{"compound": "α-cristobalite SiO2(101) with 4.9 single silanols per nm²", "system": "O atom (in C12H21O5Ti; bonded to C and Ti; accepting an H bond from O; one of 2 alike) of the adsorbed product of the step O-Ti(C5Me5)(OMe)2* + O3 → O-Ti(OMe)2(C5Me5O3)* (earlier: Ti(C5Me5)(OMe)3 binds at O-H and loses OMe as MeOH), coverage 0.61 per nm²", "method": "r2SCAN+rVV10", "remark": "the product may have lower forms", "bond distance R(O–C) [Å]": 1.41, "bond distance R(O–Ti) [Å]": 1.83, "H···acceptor distance of the hydrogen bond accepted from O [Å]": 1.69, "height relative to the topmost heavy atom of the surface before adsorption [Å]": 1.6}